periclase (MgO), Mn_i defect, dopant-favourable growth limit, μ_Mn − μ_Mn(elemental) = 0 eV
functional: r2SCAN with HSE06 band edges
remark: a lower state may be missing; not checked against measurements
formation energy at the VBM for charge state +2: 1.70 eV
formation energy at the VBM for charge state +1: 4.88 eV
formation energy at the VBM for charge state 0: 10.46 eV
formation energy at the VBM for charge state -1: 17.86 eV
midgap formation energy: 8.15 eV

zinc-blende GaAs, Ar_i defect, dopant-favourable growth limit, μ_Ar − μ_Ar(elemental) = 0 eV
functional: r2SCAN with HSE06 band edges
remark: a lower state may be missing; not checked against measurements
formation energy at the VBM for charge state 0: 4.79 eV
midgap formation energy: 4.79 eV

HfZrO4 [P-1], B on O's site, an ordered alloy, on the 2i site with 1 Hf + 2 Zr + 1 O neighbours at a mean 2.20 Å, with the pure elements as reservoirs
functional: DFT-HSE06
remark: not checked against measurements
formation energy at the VBM for charge state +3: -3.06 eV
formation energy at the VBM for charge state +1: 4.31 eV
formation energy at the VBM for charge state -1: 13.43 eV
formation energy at the VBM for charge state -3: 22.86 eV

3C-SiC [No. 216], K_Si defect, under the most favourable growth conditions for the dopant, Δμ_K = 0 eV and Δμ_Si = -0.53 eV relative to the elemental phases
functional: r2SCAN with HSE06 band edges
remark: not converged with the cell's size; the defect may not keep this charge in a larger cell; not checked against measurements
formation energy at the VBM for charge state +2: 8.25 eV

Al7BN8 [No. 8], Sb_Al defect, ordered alloy, Wyckoff position 4b coordinated by 4 N atoms at 1.90 Å on average, using elemental reservoirs
functional: DFT-HSE06
remark: not checked against measurements
formation energy at the VBM for charge state -3: 20.30 eV

wurtzite CdSe, Y_Cd defect, under the most favourable growth conditions for the dopant, Δμ_Y = -3.31 eV and Δμ_Cd = 0 eV relative to the elemental phases
functional: r2SCAN+rVV10 with HSE06 band edges
remark: not checked against measurements
formation energy at the VBM for charge state +1: -0.50 eV
midgap formation energy: 0.29 eV

rhombohedral Sb2Te3, Si_Sb defect, under the most favourable growth conditions for the dopant, Δμ_Si = -0.02 eV and Δμ_Sb = 0 eV relative to the elemental phases
functional: r2SCAN+rVV10 with HSE06 band edges
remark: an unsure finite-size correction; not checked against measurements
formation energy at the VBM for charge state -1: 0.85 eV
midgap formation energy: 0.63 eV

ordered Ge0.25Si0.75 [No. 115], Na_Ge defect, ordered alloy, at the chemical-potential limit that minimizes the defect formation energy, μ_Na = -0.42 eV and μ_Ge = 0 eV referenced to the elements
functional: r2SCAN with HSE06 band edges
remark: not converged with the cell's size; not checked against measurements
formation energy at the VBM for charge state +1: 4.03 eV
formation energy at the VBM for charge state 0: 4.30 eV
formation energy at the VBM for charge state -1: 5.08 eV
midgap formation energy: 4.30 eV

CuAu-I Ga0.5Al0.5As, P_As defect, ordered alloy, at the chemical-potential limit that minimizes the defect formation energy, μ_P = -0.24 eV and μ_As = 0 eV referenced to the elements
functional: r2SCAN with HSE06 band edges
remark: not checked against measurements
formation energy at the VBM for charge state 0: 0.10 eV
midgap formation energy: 0.10 eV

α-Si3N4 [P31c], As on N's site, on the 6c site with 3 Si neighbours at a mean 1.73 Å, in the growth that favours it most, with chemical potentials relative to the elements of -0.09 eV for As and -2.11 eV for N
functional: r2SCAN with HSE06 band edges
remark: not converged with the cell's size; not checked against measurements
formation energy at the VBM for charge state +2: 1.90 eV
formation energy at the VBM for charge state +1: 2.80 eV
formation energy at the VBM for charge state 0: 4.16 eV
formation energy at the VBM for charge state -1: 9.41 eV
formation energy at the VBM for charge state -2: 14.18 eV
midgap formation energy: 4.16 eV

YAl3N4 [No. 8], Ti_Y defect, ordered alloy, at the chemical-potential limit that minimizes the defect formation energy, μ_Ti = -1.06 eV and μ_Y = -1.08 eV referenced to the elements
functional: r2SCAN with HSE06 band edges
remark: the host itself is unstable; the chemical potentials are unsure; not checked against measurements
formation energy at the VBM for charge state +1: -3.86 eV
midgap formation energy: -2.00 eV

zinc-blende Ge0.5Si0.5 [No. 216], Nb_Si defect, under the most favourable growth conditions for the dopant, Δμ_Nb = -1.6 eV and Δμ_Si = 0 eV relative to the elemental phases
functional: r2SCAN with HSE06 band edges
remark: not checked against measurements
formation energy at the VBM for charge state +1: 4.31 eV
formation energy at the VBM for charge state 0: 4.42 eV
formation energy at the VBM for charge state -1: 4.92 eV
midgap formation energy: 4.37 eV

B-Ta2O5 [C2/c], interstitial Fe, in the growth that favours it most, with chemical potentials relative to the elements of 0 eV for Fe
functional: r2SCAN with HSE06 band edges
remark: a lower state may be missing; not checked against measurements
formation energy at the VBM for charge state +4: -9.55 eV
formation energy at the VBM for charge state +3: -8.53 eV
formation energy at the VBM for charge state +2: -5.88 eV
formation energy at the VBM for charge state +1: -2.15 eV
formation energy at the VBM for charge state 0: 1.97 eV
midgap formation energy: -1.42 eV

ζ-Nb2O5, Mo_i defect, Δμ_i = 0 for all elements, relative to the elemental phases
functional: DFT-HSE06
remark: a lower state may be missing; a hybrid suits this metal reservoir poorly; not checked against measurements
formation energy at the VBM for charge state +3: -8.88 eV
formation energy at the VBM for charge state +1: -2.48 eV
formation energy at the VBM for charge state 0: 1.07 eV

corundum-type Ga2O3, Ti_i defect, dopant-favourable growth limit, μ_Ti − μ_Ti(elemental) = -3.44 eV
functional: r2SCAN with HSE06 band edges
remark: a lower state may be missing; not checked against measurements
formation energy at the VBM for charge state +2: -2.21 eV

2H-WSe2 [P63/mmc], interstitial Ta, in the growth that favours it most, with chemical potentials relative to the elements of -0.97 eV for Ta
functional: r2SCAN+rVV10 with HSE06 band edges
remark: a lower state may be missing; not checked against measurements
formation energy at the VBM for charge state +3: 4.32 eV
formation energy at the VBM for charge state +2: 4.36 eV
formation energy at the VBM for charge state +1: 5.59 eV
formation energy at the VBM for charge state 0: 6.43 eV
formation energy at the VBM for charge state -1: 7.80 eV
formation energy at the VBM for charge state -2: 9.06 eV

YAG (Y3Al5O12) [Ia-3d], S on O's site, with the pure elements as reservoirs
functional: DFT-HSE06
remark: an unsure finite-size correction; not checked against measurements
formation energy at the VBM for charge state +6: -4.72 eV

cubic InAs [No. 216], B_In defect, under the most favourable growth conditions for the dopant, Δμ_B = -0.24 eV and Δμ_In = -0.72 eV relative to the elemental phases
functional: r2SCAN+rVV10 with HSE06 band edges
remark: not checked against measurements
formation energy at the VBM for charge state 0: 1.65 eV
midgap formation energy: 1.65 eV

anatase TiO2, Mo_i defect, dopant-favourable growth limit, μ_Mo − μ_Mo(elemental) = 0 eV
functional: r2SCAN with HSE06 band edges
remark: a lower state may be missing; not checked against measurements
formation energy at the VBM for charge state +3: -7.73 eV
formation energy at the VBM for charge state +2: -4.73 eV

monoclinic HfO2 [P21/c], interstitial Ru, in the growth that favours it most, with chemical potentials relative to the elements of 0 eV for Ru
functional: r2SCAN with HSE06 band edges
remark: a lower state may be missing; an unsure finite-size correction; not checked against measurements
formation energy at the VBM for charge state +5: -4.07 eV
formation energy at the VBM for charge state +4: -4.06 eV
formation energy at the VBM for charge state +3: -3.00 eV

rutile SnO2 [No. 136], B_Sn defect, under the most favourable growth conditions for the dopant, Δμ_B = -4.7 eV and Δμ_Sn = -3.41 eV relative to the elemental phases
functional: r2SCAN with HSE06 band edges
remark: not checked against measurements
formation energy at the VBM for charge state +3: 1.86 eV
formation energy at the VBM for charge state +2: 2.28 eV
formation energy at the VBM for charge state +1: 3.95 eV
formation energy at the VBM for charge state -1: 6.05 eV

ferroelectric LiTaO3, Zr_Li defect, under the most favourable growth conditions for the dopant, Δμ_Zr = -2.44 eV and Δμ_Li = -1.49 eV relative to the elemental phases
functional: r2SCAN with HSE06 band edges + a polaron self-interaction correction
remark: not checked against measurements
formation energy at the VBM for charge state +2: -6.96 eV

B3 AlAs, vanadium substitutional on aluminum, under the most favourable growth conditions for the dopant, Δμ_V = -1.33 eV and Δμ_Al = -1.25 eV relative to the elemental phases
functional: r2SCAN with HSE06 band edges
remark: the defect may not keep this charge in a larger cell; not checked against measurements
formation energy at the VBM for charge state +2: 1.33 eV

C [Fd-3m], interstitial Au, in the growth that favours it most, with chemical potentials relative to the elements of 0 eV for Au
functional: r2SCAN with HSE06 band edges
remark: a lower state may be missing; not converged with the cell's size; not checked against measurements
formation energy at the VBM for charge state 0: 24.27 eV